With r2SCAN, we obtain for ordered Sc0.25Ga0.5Al0.25N (P2/m) an electron effective mass of 0.30 electron masses.